Calculations on Re₃Os (space group Pm3̄n, #223) with GGA-PBEsol yield a V/N of 14.6 A^3/atom.
With LDA, we obtain for TiZr₂N₃ (space group I4/mmm, #139) a V/N of 10.8 A^3/atom.